Computed values

Q: What does PBEsol+SOC give for fluorite-type americium dioxide?
A: The maximum atom-resolved spin moment is 4.843 Bohr magnetons and the largest magnitude of the atomic orbital moment μ_L is 1.611 Bohr magnetons.

Task: estimate the AK13 result for CrGaB2O6 in R-3, no. 148 (+2.25% axial strain along [0001] at fixed cross-section).
Answer: maximum atom-resolved spin moment 2.969 Bohr magnetons